{"formula": "hydroxylated (101) surface of α-cristobalite SiO2, 4.9 OH nm⁻², all single silanols", "case": "reaction O-Fe(iPr-amd)* + H2O + H2O → O-Fe(OH)* + HiPr-amd + H2O (co-reactant's ligand exchange; following O-H* + Fe(iPr-amd)2 → O-Fe(iPr-amd)* + HiPr-amd; the grafted Fe is bonded to one O and one OH of the surface; iPr-amd = N,N'-diisopropylacetamidinato), periodic surface cell, 1.63 nm²", "xc": "r²SCAN+rVV10", "q_Bader of the reacting Fe atom at the TS [e]": 1.40}